First-principles data

formula  system  functional  average dynamical charge of Zr, Born (transverse) [e]  average dynamical charge of O, Born (transverse) [e]
polar orthorhombic (Pca21) ZrO2  (101) film at -2% biaxial strain  r²SCAN+rVV10  5.37  -2.69